Simulation summary

amorphous SiO2 surface carrying 4.1 × 10¹⁴ OH/cm², band of the rock of CH3 bonded to O (mixed with the O-C stretch of CH3 bonded to O; 5 modes per cell) at the reacting site after the step O-H* + O-Hf(OMe)3* → (O)2Hf(OMe)2* + MeOH (earlier: Hf(OMe)4 monomer binds at O-H and loses OMe as MeOH), 1.5 nm² surface cell by PBEsol (remark: such values missed their lab check in r2SCAN+rVV10; one small patch, and a learned potential made the glass; the product may have lower forms) => ω_harm (intensity-weighted mean) 1153 cm⁻¹